Computed values

Q: What does PBE give for a sheet of GaS?
A: The E_vac − E_VBM is 6.27 eV.

Task: estimate the PBE result for MnFe [P4/mmm] (+1.6% uniaxial strain along [001]) (remark: doubtful).
Answer: density of states within about 0.2 eV of the Fermi energy 1.564 states/eV per atom, mean Fermi velocity ⟨vF⟩ 3.118 10⁵ m/s, strain energy 2.256 meV per atom and σ_uniaxial (tensile > 0) 4.422 GPa

Task: estimate the PBE result for BiRuLa2O6 [R3] (at 7.5 GPa) (remark: doubtful: the cells may differ in a second way, such as a distortion that only some of them made, so their differences needn't come from the stated change).
Answer: volume strain εV -7.961 %

Task: estimate the AM05 result for barium monogermanide [Cmcm] (remark: doubtful).
Answer: mean Fermi velocity ⟨vF⟩ 3.526 10⁵ m/s

Q: What does LDA give for CeCu2Ge2 [I4/mmm]?
A: The heat of formation is -0.52 eV per atom.

Q: What does PBE0 give for wurtzite GeC [P63mc]?
A: The calculated bandgap is 3.93 eV.

Q: What does PET-MAD-S 1.6 (machine-learned potential) give for InN₂Sc [Pm]?
A: The heat of formation is -1.07 eV per atom.

Task: estimate the MACE-MPA-0 (machine-learned potential) result for Ta3CN2 [Amm2] (-0.5% biaxial strain in the (001) plane).
Answer: strain energy 0.601 meV per atom and average in-plane normal stress (+ tensile, − compressive) -1.690 GPa

Task: estimate the PBEsol result for Al₂As₄Ga₃Sb [R3m] (under biaxial strain of +2.4% in the (0001) plane).
Answer: strain energy 11.75 meV per atom and average in-plane normal stress (+ tensile, − compressive) 3.226 GPa

Q: What does EAM (force field) give for Al₁₀TaW [P312]?
A: The VRH shear modulus G is 18.99 GPa, the isotropic Young's modulus in the Voigt–Reuss–Hill (VRH) scheme is 52.22 GPa, the elastic stiffness constant C11 is 109.7 GPa, the elastic stiffness constant C12 is 70.99 GPa, the elastic stiffness constant C13 is 41.22 GPa and the elastic stiffness constant C33 is 106.4 GPa.

Q: What does r2SCAN give for CuNiPt [F-43m]?
A: The total magnetic moment per atom is 0.34 μB per atom.

Task: estimate the PET-MAD-S 1.6+D3(BJ) (machine-learned potential) result for In5P2Sb3 [R3m] (remark: without LO-TO splitting).
Answer: highest Γ-point phonon frequency 321 1/cm

Task: estimate the PET-OMat-S (machine-learned potential) result for CoRh [Pm].
Answer: lowest zone-centre optic mode frequency (negative when imaginary) 96.83 1/cm

Q: What does PBEsol give for GeSi₃ [R3m] (at 4 gigapascals)?
A: The unit cell dimension a is 3.835 Å, the c-axis lattice parameter is 18.77 Å, the density is 3.269 g/cm^3, the mean nearest-neighbour distance is 2.334 Å, the minimum first-shell distance around Si is 2.320 Å and the first-shell Si bond distance (max.) is 2.375 Å.

Q: What does LDA give for CuMgO₂ [P3m1] (P3m1 ordered phase, 38% dissimilar pairs) (remark: doubtful)?
A: The heat of formation is -1.83 eV per atom.

Task: estimate the PET-OMat-S (machine-learned potential) result for MgRh₂ScY₄ [R-3m].
Answer: volume per atom 23.3 Å3/atom

Task: estimate the r2SCAN result for ZnSnN2 [P3m1].
Answer: relative energy vs. the Ima2 polymorph -322.8 meV per atom

Task: estimate the HSE06@PBE result for BaMoS₄ [I4₁/a] (-2% [001] uniaxial strain).
Answer: calculated bandgap 2.04 eV

Q: What does HSE06@PBE give for SSeSn₂ [Cm] (remark: doubtful)?
A: The calculated bandgap is 1.16 eV.

Q: What does r2SCAN give for La₄O₉Y₂ [R3]?
A: The calculated bandgap is 4.43 eV.

Q: What does PET-MAD-S 1.6 (machine-learned potential) give for B1 lanthanum nitride?
A: The VRH shear modulus G is 76.35 GPa, the isotropic Young's modulus in the Voigt–Reuss–Hill (VRH) scheme is 193.0 GPa, the elastic stiffness constant C11 is 252.9 GPa, the elastic stiffness constant C12 is 77.70 GPa, the elastic stiffness constant C44 is 69.64 GPa and the Voigt-Reuss-Hill Poisson ratio ν_VRH is 0.264.

Task: estimate the r2SCAN result for As₂NbTa [Pmm2].
Answer: density 10.05 g/cm^3, mean nearest-neighbour distance 2.623 Å, unit cell dimension a 3.420 Å, b lattice parameter 3.455 Å, c-axis lattice parameter 11.84 Å and average distance from the As site to its 6 nearest neighbors 2.623 Å

Q: What does PBE+U give for Ca₂MnO₅V [Ima2]?
A: The volume per atom is 13.1 Å3/atom.

Task: estimate the PBE result for As₂BaCr₂ [I4/mmm] (remark: not the ground state).
Answer: total magnetic moment per atom 0.95 μB per atom

Q: What does LDA give for IrSi₄Ti₃ [Pm]?
A: The density of states within about 0.2 eV of the Fermi energy is 0.545 states/eV per atom.

Task: estimate the PET-OMat-S (machine-learned potential) result for Al₂CoPt [Pmc2₁].
Answer: volume per atom 14.0 Å3/atom

Task: estimate the r2SCAN result for SnSi2Ge3 [Imm2] (+0.5% uniaxial strain along [001]).
Answer: unit cell dimension a 4.041 Å, b lattice parameter 12.12 Å, c-axis lattice parameter 5.765 Å, density 4.620 g/cm^3, mean nearest-neighbour distance 2.434 Å and minimum first-shell distance around Sn 2.599 Å

Task: estimate the PBEsol result for Pb₃S₃Se₂Zn₂ [Cm] (with the lattice vectors of Cd₃Zn₂S₃Se₂).
Answer: calculated minimum vertical band gap 1.015 eV

Task: estimate the PBEsol result for CdMg₂Se₄Zn [P3m1] (remark: without LO-TO splitting).
Answer: highest Γ-point phonon frequency 308 1/cm

Q: What does PBE give for calcium hydride [P4₂/mnm] (at 16 gigapascals) (remark: without LO-TO splitting)?
A: The highest Γ-point phonon frequency is 1571 1/cm.

Task: estimate the PBEsol result for Mo3Cr3Sn2 [R32].
Answer: volume per atom 14.8 Å3/atom

Task: estimate the LAK result for HZO [Cmmm] (remark: doubtful: it includes the strain energy of another functional's geometry).
Answer: heat of formation -3.86 eV per atom